Computed values

As measured, HgCl (I4/mmm) has a band gap of 3.5 eV. r2SCAN+rVV10 gives calomel (HgCl) a theoretical band gap Eg of 2.58 eV. LAK gives WN (I4/mmm) a theoretical band gap Eg of 0.00 eV. PBE0@PBE gives PbCl2-type BaI2 (+4.5% (001) biaxial strain) a theoretical band gap Eg of 5.28 eV. WC predicts that Ba4BiAs (Cmcm) (+2.25% biaxial strain in the (100) plane) has a theoretical band gap Eg of 0.00 eV. RPBE predicts that BiRbCs2F6 (Fm-3m) has a theoretical band gap Eg of 4.91 eV. In the lab, GaN (F-43m) shows a band gap of 3.3 eV (zincblende, low temperature). GGA-PBE predicts that zincblende GaN has a theoretical band gap Eg of 1.78 eV. Experimentally, unstrained Si3N4 (amorphous) has a band gap of 5.0 eV (298 K). GFN1-xTB (tight binding) gives β-Si3N4 (+1% (10-10) biaxial strain) a theoretical band gap Eg of 4.89 eV. WC predicts that Pd2Ge (P6_3/mmc) (pressurized to 7.5 GPa) has a theoretical band gap Eg of 0.00 eV. HSE06@PBE gives AlGa6InN8 (Pm) (-0.5% (010) biaxial strain) a theoretical band gap Eg of 2.80 eV. When TiBaO3 (P4mm) is measured, the band gap is 3.2 eV (undoped). GGA-PBE gives rhombohedral TiBaO3 (+2% axial strain along [0001] at fixed cross-section) a theoretical band gap Eg of 2.71 eV. GGA-PBEsol gives ZrSi2O6 (C2) a theoretical band gap Eg of 5.20 eV. LDA predicts that Hf2CN (Fd-3m) has a theoretical band gap Eg of 0.00 eV.